1. elementary reaction Ta(CH3O)3N* + H* → Ta(CH3O)2N* + CH3OH* on ε-TaN(10-11) with N termination: rev-vdW-DF2 (remark: the saddle is only one stage's, and another may be higher; DFT didn't follow the whole path) Ta-O bond length in the transition state (breaking bond) 2.22 Å, O-H bond length in the transition state (forming bond) 1.25 Å, absolute value of the transition-state imaginary frequency, frozen slab 1239 cm⁻¹, net Bader charge of the adsorbate at the transition state -0.67 e, ZPE difference between transition state and initial state -0.08 eV